Computed values

With DFT-PBE, we obtain for hexagonal ZnSnN<sub>2</sub> [#187] (remark: doubtful) an electronic DOS in a window of about ±0.2 eV centered on the Fermi energy of 0.103 states/eV per atom.
With DFT-r2SCAN, we obtain for a (101) slab of tetragonal Cr<sub>2</sub>In [#139] (8.6 Å film) a surface energy γ of 1.76 J/m².
With r2SCAN+rVV10, we obtain for the neutral germanium vacancy (V<sub>Ge</sub>) (site 1 of 2) in tetragonal HfZrGe<sub>2</sub>O<sub>8</sub> [#82] (24-atom cell, from the pure elements) a formation enthalpy of 11.39 eV.
Calculations on rhombohedral CdZn<sub>5</sub>O<sub>6</sub> [#146] with DFT-PBEsol yield a theoretical largest energy gap near the Fermi level of 0.395 eV and a theoretical gap between the highest occupied and lowest unoccupied levels of 0.395 eV.
With DFT (LDA), we obtain for a (11-20) slab of trigonal MgZnSSe [#156] (6.1 Å film) a VBM depth below vacuum of 6.14 eV.
Calculations on a (010) film of PbTe (about 8 Å thick, with Se for the outermost Te) with HSEsol yield a theoretical VBM–CBM gap of 0.91 eV.
With HSE06@PBE, we obtain for a (100) slab of monoclinic GeSiO<sub>4</sub> [#4] (8.8 Å film) an E<sub>vac</sub> − E<sub>CBM</sub> of 3.80 eV.
Calculations on monoclinic Ba<sub>2</sub>Bi<sub>2</sub>O<sub>2</sub>Se<sub>3</sub> [#12] with SevenNet-l3i5 (machine-learned potential) yield a Hill-averaged shear modulus G<sub>H</sub> of 15.82 GPa, a Young's modulus E in the Hill approximation of 40.06 GPa, a Poisson's ratio ν<sub>H</sub> in the Hill approximation of 0.267, a longitudinal sound speed in the polycrystalline material of 2.776 km/s, a speed of sound (shear waves, polycrystal) of 1.566 km/s and a θ<sub>D</sub>^el of 171.8 K.
Calculations on monoclinic Ta<sub>2</sub>Nb<sub>3</sub>CN<sub>4</sub> [#8] with DFT-PBEsol yield an a-axis lattice constant of 7.655 Å, a lattice parameter b of 2.950 Å and a lattice constant c of 9.980 Å.
Calculations on monoclinic Ti<sub>4</sub>Si<sub>3</sub>Ge [#10] with rev-vdW-DF2 yield an electronic DOS in a window of about ±0.4 eV centered on the Fermi energy of 0.637 states/eV per atom.
With DFT-PBEsol, we obtain for a (101) slab of tetragonal BaSrCl<sub>4</sub> [#123] (8.2 Å film) an E<sub>vac</sub> − E<sub>CBM</sub> of 1.88 eV.
With DFT-r2SCAN, we obtain for a Pb-for-In substitution in InGaAl2P4 [#111] (substitution level 1/4) a M<sub>tot</sub> per cell of 0.926 Bohr magnetons and a max. atomic spin moment m<sub>s</sub> of 0.091 Bohr magnetons.
With SevenNet-0 (machine-learned potential), we obtain for CdSiNSb [P3m1] a softest optical mode frequency at q = 0 (negative if unstable) of 50.63 cm⁻¹.
Calculations on the (110) surface of IrNiCuAl3 [P4mm] (4.2 Å film) with DFT-r2SCAN (remark: doubtful: it includes the strain energy of another functional's geometry) yield a surface energy γ of 1.75 J/m².
With PBE+D3(BJ), we obtain for monoclinic BiSbSe<sub>2</sub>I<sub>2</sub> [#11] a hole eff. mass (directional harmonic avg.) of 1.125 m₀.
With r2SCAN+rVV10, we obtain for a (111) slab of CaF2-type CoSi<sub>2</sub> (12.3 Å film) an electronic DOS in a window of about ±0.2 eV centered on the Fermi energy of 0.496 states/eV per atom.